Within DFT-LDA, W3Re (Immm, #71) (uniaxially strained by +4.5% along [001], zero transverse strain) is found to have a mean density of states in a window of roughly ±0.2 eV centred on EF of 0.674 states/eV per atom and an average Fermi velocity of 5.926 10⁵ m/s.
Within HSE06@PBE, ordered InP0.5As0.5 (P-4m2, #115) is found to have a theoretical energy gap of 0.92 eV.
LiAgFeTe2 (C2/m, #12) was studied in DFT (PBEsol) (remark: not the ground state), where its crystallographic density Dx equals 5.630 g/cm³, its avg. NN distance rNN equals 2.677 Å, its lattice parameter along the a axis equals 7.673 Å, its b equals 7.500 Å, its lattice parameter c equals 5.337 Å and its cell angle beta (conventional cell) equals 125.1 degrees.
An atomically thin sheet of Sb2S3 (fixed Sb2Se3 cell) was studied in DFT-LDA, where its avg. NN distance rNN equals 2.545 Å, its z_max − z_min of the atomic positions equals 5.409 Å and its average distance from the S site to the atoms in its nearest-neighbour shell equals 2.730 Å.
YOCl (P4/nmm) (on the lattice of CeOCl) was studied in DFT (PBE), where its avg. NN distance rNN equals 2.607 Å and its avg. NN distance at the Y site (4 neighbors) equals 2.296 Å.
MoAl (Cmmm, #65) (+1.5% uniaxial deformation along [100]) was studied in r2SCAN meta-GGA, where its mean density of states in a window of roughly ±0.2 eV centred on EF equals 0.550 states/eV per atom and its uniaxial tensile stress (negative in compression) equals 2.853 GPa.
Within PBE0@PBE, ZnSiN2 (P3m1) is found to have a theoretical energy gap of 2.77 eV.
W2Mo (Fmmm, #69) was studied in DFT (PBEsol), where its mean density of states in a window of roughly ±0.2 eV centred on EF equals 0.494 states/eV per atom and its average Fermi velocity equals 7.799 10⁵ m/s.
Within EAM (force field), Co5PdNi (Cm, #8) is found to have a bulk modulus of 172 GPa.
ZrPdSe4 (P2/m, #10) was studied in DFT-LDA, where its mean density of states in a window of roughly ±0.2 eV centred on EF equals 0.317 states/eV per atom.
ordered Sn0.5Ge0.5O2 (Pmn21, #31) (-1% uniaxial deformation along [100]) was studied in PET-OMAD-S (machine-learned potential), where its volume per atom equals 10.7 Å³/atom.
Within PET-OMat-S (machine-learned potential), Te2SeO9 (P-3m1, #164) is found to have a volume per atom of 13.5 Å³/atom.
Within revTPSS, Sn3C2Ge (P3m1) (-3.6% biaxial strain in the (0001) plane) is found to have a mean density of states in a window of roughly ±0.4 eV centred on EF of 0.341 states/eV per atom.
Within vdW-DF-C09, MnNiCl4 (Cmmm, #65) is found to have a maximum local spin moment of 4.390 μB.
Within DFT (PBEsol), SrFeCdBi (I4/mmm) is found to have a net magnetic moment μ of 0.00 Bohr magnetons per atom.
HfTiNbN3 (P3m1, #156) was studied in DFT (PBE), where its lattice parameter along the a axis equals 3.124 Å, its lattice parameter c equals 7.608 Å, its crystallographic density Dx equals 9.328 g/cm³, its avg. NN distance rNN equals 2.184 Å, its d_min(N–first shell) equals 2.125 Å and its maximum first-shell bond length around nitrogen equals 2.243 Å.